| Formula | Space group | Method | Formation energy per atom [eV atom⁻¹] |
|---|---|---|---|
| LaAg2Si2 | I4/mmm | DFT (PBEsol) | -0.54 |